[ωB97X-D3(BJ)] gaseous SiF3(NH3), name: amminetrifluorosilicon: max. bond angle F-Si-N = 170 deg